DFT results

tetragonal (P42/nmc) HfO2 with Y on 3.12% of the cation sites, Sc on 3.12% of the cation sites and compensating vacancies on 1.56% of the O sites (stress-free, one quasi-random Hf30YScO63 cell) was studied in r2SCAN+rVV10 (remark: not checked against measurements; the tetragonal cell is distorted, and is tetragonal only on average), where its shortest edge of the pseudocubic cell equals 5.057 Å, its middle edge of the pseudocubic cell equals 5.083 Å and its longest edge of the pseudocubic cell equals 5.166 Å. Within r²SCAN, (Al,Ta)-codoped HfO<sub>2</sub> in the non-polar Pbcn phase, with Al on 12.5% and Ta on 12.5% of cation sites (stress-free, one quasi-random Hf24Al4Ta4O64 cell) (remark: not checked against measurements) is found to have a shortest edge of the pseudocubic cell of 4.832 Å, a middle edge of the pseudocubic cell of 5.137 Å and a longest edge of the pseudocubic cell of 5.673 Å. Within r2SCAN+rVV10, polar orthorhombic HfO<sub>2</sub> with Si substituting for 6.25% of the cations (clamped to the polar phase's (001) plane at -1% biaxial strain, in its own lowest orientation, one quasi-random Hf30Si2O64 cell) (remark: not checked against measurements) is found to have a shortest edge of the pseudocubic cell of 4.938 Å, a middle edge of the pseudocubic cell of 5.046 Å and a longest edge of the pseudocubic cell of 5.217 Å. Within r²SCAN, P21/c Hf<sub>0.5</sub>Zr<sub>0.5</sub>O<sub>2</sub> with 12.5% of the cations replaced by Y, charge-balanced by O vacancies at 3.12% site concentration (clamped to the polar phase's (001) plane at +2% biaxial strain, in its own lowest orientation, one quasi-random Hf14Zr14Y4O62 cell) (remark: not checked against measurements) is found to have a shortest edge of the pseudocubic cell of 5.184 Å, a middle edge of the pseudocubic cell of 5.192 Å and a longest edge of the pseudocubic cell of 5.378 Å. the antipolar Pbca phase of Hf<sub>0.5</sub>Zr<sub>0.5</sub>O<sub>2</sub> with Ga substituted on 6.25% of the cation sites and 1.56% of the O sites vacant for charge compensation (clamped to the polar phase's (001) plane at +1% biaxial strain, in its own lowest orientation, one quasi-random Hf15Zr15Ga2O63 cell) was studied in LDA (remark: not checked against measurements), where its shortest edge of the pseudocubic cell equals 4.923 Å, its middle edge of the pseudocubic cell equals 5.035 Å and its longest edge of the pseudocubic cell equals 5.237 Å. t-phase Hf<sub>0.5</sub>Zr<sub>0.5</sub>O<sub>2</sub> (P42/nmc) with 3.12% Be (cation-site basis) and 1.56% compensating O vacancies (O-site basis) (clamped to the polar phase's (001) plane at 0% biaxial strain, in its own lowest orientation, one quasi-random Zr16Hf15BeO63 cell) was studied in LDA (remark: not checked against measurements; the tetragonal cell is distorted, and is tetragonal only on average), where its shortest edge of the pseudocubic cell equals 4.995 Å, its middle edge of the pseudocubic cell equals 5.018 Å and its longest edge of the pseudocubic cell equals 5.191 Å. Within HSE, tellurium-doped tetragonal-phase HfO<sub>2</sub> (P42/nmc), doping level 6.25% of cation sites (stress-free, one quasi-random Hf30Te2O64 cell) (remark: not checked against measurements; the tetragonal cell is distorted, and is tetragonal only on average) is found to have a shortest edge of the pseudocubic cell of 5.090 Å, a middle edge of the pseudocubic cell of 5.100 Å and a longest edge of the pseudocubic cell of 5.215 Å. monoclinic (P21/c) Hf0.5Zr0.5O2 with Sc on 6.25% of the cation sites and compensating vacancies on 1.56% of the O sites (clamped to the polar phase's (111) plane at +3% biaxial strain, in its own lowest orientation, one quasi-random Hf15Zr15Sc2O63 cell) was studied in LDA (remark: not checked against measurements), where its shortest edge of the pseudocubic cell equals 4.930 Å, its middle edge of the pseudocubic cell equals 5.090 Å and its longest edge of the pseudocubic cell equals 5.292 Å. polar orthorhombic ZrO<sub>2</sub> with Si substituting for 6.25% of the cations (clamped to the polar phase's (001) plane at +3% biaxial strain, in its own lowest orientation, one quasi-random Zr30Si2O64 cell) was studied in r2SCAN+rVV10 (remark: not checked against measurements; the best-oriented polar phase is strongly distorted), where its shortest edge of the pseudocubic cell equals 4.973 Å, its middle edge of the pseudocubic cell equals 5.200 Å and its longest edge of the pseudocubic cell equals 5.465 Å. Within r2SCAN+rVV10, antipolar orthorhombic (Pbca) Hf0.5Zr0.5O2 with Al on 12.5% of the cation sites and Nb on 12.5% of the cation sites (stress-free, one quasi-random Hf12Zr12Al4Nb4O64 cell) (remark: not checked against measurements) is found to have a shortest edge of the pseudocubic cell of 4.946 Å, a middle edge of the pseudocubic cell of 5.021 Å and a longest edge of the pseudocubic cell of 5.175 Å. titanium-doped tetragonal-phase Hf<sub>0.5</sub>Zr<sub>0.5</sub>O<sub>2</sub> (P42/nmc), doping level 6.25% of cation sites (clamped to the polar phase's (001) plane at -2% biaxial strain, in its own lowest orientation, one quasi-random Hf15Zr15Ti2O64 cell) was studied in r2SCAN+rVV10 (remark: not checked against measurements), where its shortest edge of the pseudocubic cell equals 4.918 Å, its middle edge of the pseudocubic cell equals 5.104 Å and its longest edge of the pseudocubic cell equals 5.138 Å. Within r²SCAN, t-phase HfO<sub>2</sub> (P42/nmc) with 3.12% Be (cation-site basis) and 1.56% compensating O vacancies (O-site basis) (clamped to the polar phase's (001) plane at 0% biaxial strain, in its own lowest orientation, one quasi-random Hf31BeO63 cell) (remark: not checked against measurements; the tetragonal cell is distorted, and is tetragonal only on average) is found to have a shortest edge of the pseudocubic cell of 5.045 Å, a middle edge of the pseudocubic cell of 5.059 Å and a longest edge of the pseudocubic cell of 5.248 Å. the antipolar Pbca phase of ZrO<sub>2</sub> with Al substituted on 6.25% of the cation sites and 1.56% of the O sites vacant for charge compensation (clamped to the polar phase's (111) plane at +3% biaxial strain, in its own lowest orientation, one quasi-random Zr30Al2O63 cell) was studied in r²SCAN (remark: not checked against measurements), where its shortest edge of the pseudocubic cell equals 5.119 Å, its middle edge of the pseudocubic cell equals 5.134 Å and its longest edge of the pseudocubic cell equals 5.329 Å. silicon-doped tetragonal-phase Hf<sub>0.5</sub>Zr<sub>0.5</sub>O<sub>2</sub> (P42/nmc), doping level 9.38% of cation sites (stress-free, one quasi-random Zr15Hf14Si3O64 cell) was studied in HSE (remark: not checked against measurements; the tetragonal cell is distorted, and is tetragonal only on average), where its shortest edge of the pseudocubic cell equals 5.030 Å, its middle edge of the pseudocubic cell equals 5.033 Å and its longest edge of the pseudocubic cell equals 5.249 Å. monoclinic Hf<sub>0.5</sub>Zr<sub>0.5</sub>O<sub>2</sub>, space group P21/c (stress-free, one quasi-random Hf16Zr16O64 cell) was studied in HSE, where its shortest edge of the pseudocubic cell equals 5.138 Å, its middle edge of the pseudocubic cell equals 5.186 Å and its longest edge of the pseudocubic cell equals 5.313 Å. ZrO<sub>2</sub>, polar orthorhombic phase (Pca21) (clamped to the polar phase's (111) plane at 0% biaxial strain, in its own lowest orientation) was studied in r2SCAN+rVV10 (remark: not checked against measurements), where its shortest edge of the pseudocubic cell equals 5.061 Å, its middle edge of the pseudocubic cell equals 5.083 Å and its longest edge of the pseudocubic cell equals 5.271 Å. the antipolar Pbca phase of ZrO<sub>2</sub> with Sc substituted on 6.25% of the cation sites and 1.56% of the O sites vacant for charge compensation (clamped to the polar phase's (111) plane at -2% biaxial strain, in its own lowest orientation, one quasi-random Zr30Sc2O63 cell) was studied in r2SCAN+rVV10 (remark: not checked against measurements), where its shortest edge of the pseudocubic cell equals 5.008 Å, its middle edge of the pseudocubic cell equals 5.057 Å and its longest edge of the pseudocubic cell equals 5.212 Å. polar o-ZrO<sub>2</sub> co-doped on the cation sublattice with Y (6.25%) and Ta (6.25%) (clamped to the polar phase's (001) plane at 0% biaxial strain, in its own lowest orientation, one quasi-random Zr28Y2Ta2O64 cell) was studied in LDA (remark: not checked against measurements), where its shortest edge of the pseudocubic cell equals 5.024 Å, its middle edge of the pseudocubic cell equals 5.039 Å and its longest edge of the pseudocubic cell equals 5.216 Å. Within r2SCAN+rVV10, P42/nmc HfO<sub>2</sub> containing 6.25% uncompensated V_O per O site (stress-free, Hf32O60 cell) (remark: not checked against measurements; the tetragonal cell is distorted, and is tetragonal only on average) is found to have a shortest edge of the pseudocubic cell of 5.044 Å, a middle edge of the pseudocubic cell of 5.045 Å and a longest edge of the pseudocubic cell of 5.156 Å. t-Hf<sub>0.5</sub>Zr<sub>0.5</sub>O<sub>2</sub> (P42/nmc) with 9.38% N on the anion sites and 4.69% compensating O vacancies (per O site) (stress-free, one quasi-random Hf16Zr16O55N6 cell) was studied in GGA-PBEsol (remark: not checked against measurements), where its shortest edge of the pseudocubic cell equals 5.063 Å, its middle edge of the pseudocubic cell equals 5.071 Å and its longest edge of the pseudocubic cell equals 5.120 Å. Within LDA, t-phase HfO<sub>2</sub> (P42/nmc) with 3.12% Ba (cation-site basis) and 1.56% compensating O vacancies (O-site basis) (clamped to the polar phase's (111) plane at -3% biaxial strain, in its own lowest orientation, one quasi-random Hf31BaO63 cell) (remark: not checked against measurements; the tetragonal cell is distorted, and is tetragonal only on average) is found to have a shortest edge of the pseudocubic cell of 5.013 Å, a middle edge of the pseudocubic cell of 5.043 Å and a longest edge of the pseudocubic cell of 5.071 Å. the antipolar Pbca phase of ZrO<sub>2</sub> with Sb substituted on 12.5% of the cation sites and 3.12% of the O sites vacant for charge compensation (stress-free, one quasi-random Zr28Sb4O62 cell) was studied in LDA (remark: not checked against measurements), where its shortest edge of the pseudocubic cell equals 5.038 Å, its middle edge of the pseudocubic cell equals 5.083 Å and its longest edge of the pseudocubic cell equals 5.219 Å. t-phase ZrO<sub>2</sub> (P42/nmc) with 6.25% Be (cation-site basis) and 3.12% compensating O vacancies (O-site basis) (stress-free, one quasi-random Zr30Be2O62 cell) was studied in r2SCAN+rVV10 (remark: not checked against measurements), where its shortest edge of the pseudocubic cell equals 5.069 Å, its middle edge of the pseudocubic cell equals 5.075 Å and its longest edge of the pseudocubic cell equals 5.166 Å. Within LDA, germanium-doped tetragonal-phase ZrO<sub>2</sub> (P42/nmc), doping level 3.12% of cation sites (stress-free, one quasi-random Zr31GeO64 cell) (remark: not checked against measurements) is found to have a shortest edge of the pseudocubic cell of 5.032 Å, a middle edge of the pseudocubic cell of 5.032 Å and a longest edge of the pseudocubic cell of 5.092 Å. antipolar orthorhombic (Pbca) ZrO2 with Al on 3.12% of the cation sites, Gd on 3.12% of the cation sites and compensating vacancies on 1.56% of the O sites (stress-free, one quasi-random Zr30AlGdO63 cell) was studied in LDA (remark: not checked against measurements), where its shortest edge of the pseudocubic cell equals 4.992 Å, its middle edge of the pseudocubic cell equals 5.040 Å and its longest edge of the pseudocubic cell equals 5.203 Å. Within r2SCAN+rVV10, tetragonal (P42/nmc) HfO2 with Ca on 6.25% of the cation sites and compensating vacancies on 3.12% of the O sites (stress-free, one quasi-random Hf30Ca2O62 cell) (remark: not checked against measurements; the tetragonal cell is distorted, and is tetragonal only on average) is found to have a shortest edge of the pseudocubic cell of 5.089 Å, a middle edge of the pseudocubic cell of 5.090 Å and a longest edge of the pseudocubic cell of 5.130 Å. Within GGA-PBEsol, t-phase HfO<sub>2</sub> (P42/nmc) with 6.25% Gd (cation-site basis) and 1.56% compensating O vacancies (O-site basis) (clamped to the polar phase's (001) plane at -2% biaxial strain, in its own lowest orientation, one quasi-random Hf30Gd2O63 cell) (remark: not checked against measurements) is found to have a shortest edge of the pseudocubic cell of 4.935 Å, a middle edge of the pseudocubic cell of 5.120 Å and a longest edge of the pseudocubic cell of 5.142 Å. monoclinic (P21/c) Hf0.5Zr0.5O2 with Ga on 9.38% of the cation sites and V on 9.38% of the cation sites (stress-free, one quasi-random Hf13Zr13Ga3V3O64 cell) was studied in GGA-PBEsol (remark: not checked against measurements), where its shortest edge of the pseudocubic cell equals 5.078 Å, its middle edge of the pseudocubic cell equals 5.093 Å and its longest edge of the pseudocubic cell equals 5.328 Å. tetragonal (P42/nmc) ZrO2 with S on 6.25% of the anion sites (stress-free, Zr32O60S4 cell) was studied in HSE (remark: not checked against measurements; the tetragonal cell is distorted, and is tetragonal only on average), where its shortest edge of the pseudocubic cell equals 5.164 Å, its middle edge of the pseudocubic cell equals 5.183 Å and its longest edge of the pseudocubic cell equals 5.330 Å. monoclinic (P21/c) HfO2 with Ca on 9.38% of the cation sites and compensating vacancies on 4.69% of the O sites (stress-free, one quasi-random Hf29Ca3O61 cell) was studied in HSE (remark: not checked against measurements), where its shortest edge of the pseudocubic cell equals 5.167 Å, its middle edge of the pseudocubic cell equals 5.200 Å and its longest edge of the pseudocubic cell equals 5.316 Å. Within r2SCAN+rVV10, gadolinium and cerium co-doped monoclinic HfO<sub>2</sub> (P21/c) on 6.25% and 3.12% of cation sites respectively, with 1.56% of O sites vacant for charge compensation (stress-free, one quasi-random Hf29Gd2CeO63 cell) (remark: not checked against measurements) is found to have a shortest edge of the pseudocubic cell of 5.123 Å, a middle edge of the pseudocubic cell of 5.212 Å and a longest edge of the pseudocubic cell of 5.278 Å. Within r²SCAN, t-phase ZrO<sub>2</sub> (P42/nmc) doped with 12.5% Nb (cation-site basis) and 6.25% N (anion-site basis) (stress-free, one quasi-random Zr28Nb4O60N4 cell) (remark: not checked against measurements) is found to have a shortest edge of the pseudocubic cell of 5.087 Å, a middle edge of the pseudocubic cell of 5.093 Å and a longest edge of the pseudocubic cell of 5.243 Å.